Computed values

## ordered Sn0.5Ge0.25Si0.25 (Pmm2)
DFT-PBE results
remark: doubtful: it includes the strain energy of another functional's geometry
formation energy: 0.14 eV per atom